First-principles data

A Ga atom (bonded to 5 O; 3.71 Å from the defect) at interstitial H (charge +1; as a hydroxyl; nearest metals In at 2.6 Å, Zn at 2.6 Å, Ga at 2.7 Å, In at 2.8 Å and Zn at 2.8 Å) in low-density amorphous structure of InGaZnO4 at 5.24 grams per cubic centimetre was studied in DFT-r2SCAN (remark: not checked against measurements; a learned potential made the glass; without the cell's charged background, about 0.2 eV higher per unit of positive charge; with the core hole its sign may differ), where its Ga 1s BE shift (initial state only) vs. mean Ga BE of the defect-free film equals -0.56 eV and its ΔEB(Ga 1s, initial state) with respect to the same site in the defect-free cell equals 0.01 eV.
The Al_Hf–F_i complex in monoclinic hafnium dioxide (No. 14) (charge -1, spin 1/2, about C1 symmetry, nucleus: O with 1 O at 2.07 Å, 3 Hf at 2.19 to 2.24 Å and 1 F at 2.36 Å, part of the defect and with the most spin) was studied in DD-PBE0 on HSE06 geometries (remark: this charge is never the stable one), where its ¹⁷O A_iso equals -53.1 MHz, its A_dip(¹⁷O) (A∥ = A_iso + 2A_dip) equals -97.8 MHz, its ¹⁷O nuclear quadrupole coupling e²Qq/h equals -9.17 MHz and its Voronoi spin population of the atom equals 0.610 electrons.